DFT results

monoclinic Sc6Bi5Te(10-1) surface [C2/m] / r²SCAN+rVV10 / workfunction 3.91 eV
rhombohedral Ti2NbMo2(01-18) surface [R-3m] / r²SCAN / workfunction 4.16 eV
monoclinic SrPt2As2(21-2) surface [P21/c] / r²SCAN+rVV10 / workfunction 4.03 eV
1T-GeTe2 [P-3m1], (10-11) surface / r²SCAN+rVV10 / workfunction 5.48 eV
monoclinic Pd5B(110) surface [P21/c] / RPBE / workfunction 4.57 eV
cubic Gd3Ni6In2(310) surface [Im-3m] / r²SCAN / workfunction 3.63 eV
MnFe2B4 [Immm], (114) surface / r²SCAN / workfunction 4.62 eV
Zr6As2O [C2/m], (310) surface / PBEsol / workfunction 3.77 eV
orthorhombic TaPt2(015) surface [Immm] / r²SCAN / workfunction 5.01 eV
epsilon-Hf3N2(01-15) surface / r²SCAN+rVV10 / workfunction 3.36 eV
HfZr5N5 [C2/m], (010) surface / r²SCAN / workfunction 2.62 eV
rhombohedral SrSc2O(11-20) surface [R-3m] / r²SCAN / workfunction 2.66 eV
D03 Ta3W(110) surface / r²SCAN+rVV10 / workfunction 4.94 eV
tetragonal Sr4Mo3O10(001) surface [I4/mmm] / r²SCAN / workfunction 1.65 eV
cubic ScW2(311) surface [Fd-3m] / r²SCAN / workfunction 3.80 eV
monoclinic HfZrO(110) surface [P21/c] / r²SCAN / workfunction 3.16 eV
rhombohedral CaCu3Se3(11-26) surface [R-3] / r²SCAN / workfunction 5.20 eV
orthorhombic YTl2(100) surface [Cmmm] / r²SCAN / workfunction 3.58 eV
orthorhombic PrNiSi2(100) surface [Cmcm], no spin / PBEsol / workfunction 3.93 eV
tetragonal Hf5Hg3(101) surface [I4/mcm] / r²SCAN / workfunction 3.99 eV
tetragonal BaCu4S4(130) surface [I4/m] / r²SCAN / workfunction 4.99 eV
La13Ga2 [P-1], (023) surface / r²SCAN / workfunction 3.03 eV
Co2ZnGe [Fm-3m], (331) surface / r²SCAN / workfunction 4.49 eV
Hf3TiC4 [R-3m], (01-18) surface / r²SCAN / workfunction 4.23 eV